First-principles data

| formula | symmetry | system | method | remark | result |
|---|---|---|---|---|---|
| Cd₂Al₂Se₃Te₂ | P3̄m1 | (0001) in-plane biaxial strain of -3% | PET-MAD-S 1.6+D3(BJ) (machine-learned potential) | - | volume per atom 25.8 A^3/atom |
| C8H16N2O8S2 | P-1 | - | r²SCAN+D3(BJ) | - | frequency of the lowest Γ-point optical mode (negative values denote imaginary frequencies) 38.91 1/cm |
| Sc2Se3 | Pnma | - | rev-vdW-DF2 | - | volume per atom 20.9 A^3/atom |
| Ti2Pt2InSb | I-42d | +2.4% biaxial strain in the (001) plane | HSE06 | - | calculated E_gap 1.15 eV |
| Ge₅S₃Se₆Te | P3m1 | - | HSE06 | - | DOS within ~0.4 eV of EF 0.187 states/eV per atom |
| SrWF6 | P312 | - | vdW-DF-cx | - | calculated E_gap 0.00 eV |
| VMo₂Si₃C₆ | P3m1 | - | TASK | doubtful: the average over energy may be far from the value at the Fermi level itself, and can even change the other way | DOS within ~0.4 eV of EF 0.400 states/eV per atom |
| Zr₂Si | P6̄2m | - | LDA (VWN) | - | DOS within ~0.2 eV of EF 0.806 states/eV per atom |
| MgHCl | P63/mmc | +1.5% biaxial strain in the (11-20) plane | r²SCAN | - | a 4.405 Å; cell parameter along the c axis 7.193 Å; volumetric mass density 1.697 g/cm³; mean NN distance 2.037 Å; shortest center-to-vertex distance in the H coordination polyhedron 1.798 Å; d_max from H to its first coordination shell 1.798 Å |
| Y₆ScGaN₈ | P2/m | - | PET-OMAD-S (machine-learned potential) | - | modulus of rigidity (Hill average) 99.69 GPa; VRH Young's modulus 249.5 GPa; Poisson's ratio (Voigt–Reuss–Hill average) 0.252; longitudinal wave velocity of the polycrystalline aggregate 7.119 km s⁻¹; vt (polycrystal) 4.101 km s⁻¹; Debye temperature (elastic) 572.1 K |
| Nb₂WAl | P4/mmm | - | PET-MAD-S 1.6 (machine-learned potential) | - | stiffness matrix element C44 72.57 GPa; Poisson's ratio (Voigt–Reuss–Hill average) 0.316; longitudinal wave velocity of the polycrystalline aggregate 5.099 km s⁻¹; vt (polycrystal) 2.645 km s⁻¹; Debye temperature (elastic) 343.7 K |
| AgAuZnSiTe₄ | I4̄ | - | PBEsol | - | stiffness matrix element C44 25.05 GPa; Poisson's ratio (Voigt–Reuss–Hill average) 0.354; longitudinal wave velocity of the polycrystalline aggregate 3.422 km s⁻¹; vt (polycrystal) 1.625 km s⁻¹; Debye temperature (elastic) 177.3 K |
| GaSiO₃ | P3̄1m | - | QSGW | - | calculated E_gap 7.35 eV |
| C₃H₅N₉ | P1̄ | (001) in-plane biaxial strain of +2% | HSE06+BSE | - | exciton binding energy (lowest direct state) 1.705 eV; lowest bright exciton energy 3.603 eV; refractive index at 589 nm including excitonic effects 1.764 |
| Cr₂C | Pnnm | - | r²SCAN | - | a 4.275 Å; unit cell dimension b 4.812 Å; cell parameter along the c axis 2.821 Å; volumetric mass density 6.639 g/cm³; mean NN distance 1.942 Å |
| C49 HfGe₂ | - | +1% uniaxial deformation along [001] | r²SCAN | - | DOS within ~0.2 eV of EF 0.276 states/eV per atom; E_strain 1.083 meV/atom; σ_uniaxial (tensile > 0) 1.891 GPa |
| Pb₃SnCd₂Te₆ | P3m1 | - | r²SCAN | doubtful: it includes the strain energy of another functional's geometry | formation enthalpy -0.41 eV atom⁻¹ |
| Ti8GaN4 | I4/m | - | PBEsol | - | volume per atom 12.2 A^3/atom |
| Fe₆C₃N₂ | R3̄m | at 2 GPa | r²SCAN | - | volume per atom 9.0 A^3/atom |
| CuAgSbO₃ | Pc | - | r²SCAN+D3(BJ) | - | calculated minimum direct energy gap 1.460 eV |
| TaMo6 | I4/mmm | - | WC | - | DOS within ~0.2 eV of EF 0.498 states/eV per atom |
| ScMnGa | P4/nmm | - | SevenNet-l3i5 (machine-learned potential) | - | stiffness matrix element C44 34.23 GPa; Poisson's ratio (Voigt–Reuss–Hill average) 0.358 |
| K₂CaCl₄ | I4/mmm | - | PET-MAD-S 1.6+D3(BJ) (machine-learned potential) | - | modulus of rigidity (Hill average) 10.63 GPa; VRH Young's modulus 27.53 GPa; stiffness matrix element C11 53.69 GPa; stiffness matrix element C12 4.58 GPa; stiffness matrix element C13 10.27 GPa; stiffness matrix element C33 44.23 GPa |
| CdCu₂O₃ | Cmmm | - | PBEsol+DMFT | - | calculated E_gap 1.04 eV |